Calculated properties

Calculations on Ga for Si in plane 3 (site 1, with 1 Ge and 3 Si as neighbours) at a contact of amorphous Ti0.50(Si,Ge)0.50 on Si0.5Ge0.5, sample 13 with a tunnelling model on HSE06 with spin–orbit coupling yield a log10 of the contact resistivity in Ω cm² of -9.14.

Calculations on In substituting for Si in plane 3 (site 1, 4 Si neighbors) at the a-Ti0.33Si0.67/Si interface, sample 2 with a tunnelling model on r²SCAN (VASP, relaxed) yield a log10 of the contact resistivity in Ω cm² of -9.26.

Calculations on P for Si in plane 3 (site 1, with 4 Si as neighbours) at a contact of amorphous Ti0.33Si0.67 on Si, sample 4 with a tunnelling model on HSE06 with spin–orbit coupling yield a log10 of the contact resistivity in Ω cm² of -9.45.

With a tunnelling model on r²SCAN (VASP, relaxed), we obtain for B for Si in plane 3 (site 2, with 4 Si as neighbours) at a contact of amorphous Ti0.50Si0.50 on Si, sample 22 a log10 of the contact resistivity in Ω cm² of -9.41.

With a tunnelling model on r²SCAN (VASP, relaxed), we obtain for Sb for Ge in the film (site 11, with 5 Ti, 2 Ge and 1 Si as neighbours) at a contact of amorphous Ti0.50(Si,Ge)0.50 on Si0.5Ge0.5, sample 11 a log10 of the contact resistivity in Ω cm² of -8.76.